| Crystal | Space group | Case | Method | Result |
|---|---|---|---|---|
| BeAl2SiN4 | C2221 | - | HSE06 | computed minimum direct band gap 5.85 eV |
| KMo₃NaO₁₀ | Pnma, no. 62 | - | r²SCAN+U | magnetization M 0.00 μ_B/atom |
| AcGe₃ | P6₃/mmc, no. 194 | (0001) surface | r2SCAN | work function 3.45 eV |
| BaIn₂S₄Se₂Si | P3₁, no. 144 | (112̄0) surface, against: water | band alignment (HSE06, as a correction to r²SCAN+rVV10) | HSE06 driving force for photocatalytic H₂ evolution at pH 7 0.71 eV; depth of the valence band edge below the water oxidation level at pH 7 with the HSE06 hybrid functional 1.08 eV; limiting overpotential available for splitting neutral water on the most stable crystal face at the HSE06 level 0.71 eV |
| Mg3Ru2 | P4/mbm | - | r2SCAN | compression modulus 87 GPa |
| O₁₈Ta₂Ti₄Zn₅ | R3̄, no. 148 | - | r²SCANh | magnetization M 0.00 μ_B/atom |
| Ta2Re5GeB2 | P4/mbm | - | r2SCAN | average volume per atom 13.3 A^3/atom |
| CuHf₃O₂₄V₈ | P1̄, no. 2 | - | HSE06 | magnetization M 0.08 μ_B/atom |
| Al₂Fe₃Si₄ | Cmcm, no. 63 | (130) surface, spin polarization neglected | r2SCAN | E_surf 2.19 J m-2 |
| C₃ScTa₂ | Immm, no. 71 | (010) surface, slab: large | RPBE | adsorption energy of atomic oxygen at the GGA-RPBE level -0.01 eV; OH adsorption energy (RPBE) -0.17 eV; RPBE ΔΔE_ads (O − OH) 0.16 eV |
| AsTe₃Tl₃ | P2₁3, no. 198 | - | r²SCAN+rVV10 | modulus of elasticity in shear 8 GPa; tensile modulus 22 GPa |
| LiIrIn2 | Fm-3m | - | r²SCAN+rVV10 | ΔEf -0.40 eV atom⁻¹ |
| Mn₄Se₈Si | F4̄3m, no. 216 | - | r2SCAN | mass per unit volume 5.15 g/cm^3; energy of cohesion 3.55 eV atom⁻¹; electronic density of states at the Fermi level N(EF) 0.44 per eV per atom |
| BaCaTh10P12 | P63/mmc | - | r2SCAN | average volume per atom 26.0 A^3/atom |
| MnNi2CdSn | P3m1 | - | r2SCAN | mass per unit volume 8.25 g/cm^3; decomposition energy ΔEd (compound minus competing phases) 90 meV atom⁻¹; energy of cohesion 3.48 eV atom⁻¹; electronic density of states at the Fermi level N(EF) 0.40 per eV per atom |
| GaAlIr2Te8 | Cm | - | HSE06 | computed band gap 0.68 eV |